Calculated properties

Calculations on a shorted MFM stack of NbN(110)/o-Hf0.5Zr0.5O2(001) (Pca21)/NbN(110) (8 cation layers, ordered alloy, rock-salt NbN strained to match the film, abrupt interfaces, single domain, polarization referenced to cubic fluorite) with LDA on r2SCAN+rVV10 geometries (remark: the same calculation in r2SCAN+rVV10 missed its lab check; includes any change in the interface's bonding) yield a change in electron Schottky barrier height on polarization reversal (P away from minus toward the electrode) of 1.44 eV.
With RPBE on r2SCAN+rVV10 geometries, we obtain for a wurtzite-structured Al0.86Sc0.14N(0001) thin film with cobalt (0001) top and bottom electrodes shorted together (single-domain film 8 cation planes thick, atomically sharp interfaces, less abundant cation ordered in zigzag chains, hexagonal close-packed cobalt strained to match the film) (remark: the same calculation in r2SCAN+rVV10 missed its lab check; an electrode reconstructed; includes any change in the interface's bonding) a change in electron Schottky barrier height on polarization reversal (P away from minus toward the electrode) of -0.22 eV.
With TASK on r2SCAN+rVV10 geometries, we obtain for tetragonal-phase (P4mm) PbTiO3(001) with RuO2-terminated SrRuO3(001) top and bottom contacts shorted together (17 cation planes thick, ending in PbO, cubic perovskite SrRuO3 strained to fit the film, abrupt single-domain model, with Ca in place of all the outermost cations at its top interface, at the top electrode) (remark: the same calculation in r2SCAN+rVV10 missed its lab check; sensitive to spin; a band edge is near the Fermi level in r2SCAN+rVV10, so carriers may spill into the film; includes any change in the interface's bonding) a change in electron Schottky barrier height on polarization reversal (P away from minus toward the electrode) of 1.72 eV.
With r2SCAN+rVV10, we obtain for an orthorhombic (Pca2_1) HfO2(001) ferroelectric capacitor with Ru(0001) electrodes at zero bias (t = 8 cation layers, hcp Ru strained to film, monodomain, abrupt interfaces, P = 0 for cubic fluorite) (remark: this method missed its lab check; the electrode is strained by up to 6.4%; includes any change in the interface's bonding) a change in electron Schottky barrier height on polarization reversal (P away from minus toward the electrode) of -0.50 eV and an effective screening length λ of -0.037 Å.